CaPb2Te3 in Immm (+1% uniaxial strain along [010]) was studied in TASK, where its hole mass (harmonic mean over directions) equals 0.208 m_e.